Computed values

PBE+D3(BJ) predicts that the point defect P_O (site 2 of 4) in ordered Cd₀.₂₅Zn₀.₇₅O [P3m1, #156] (1 in 16) (remark: doubtful: it includes the strain energy of another functional's geometry) has an energy of substitution of 4.34 eV.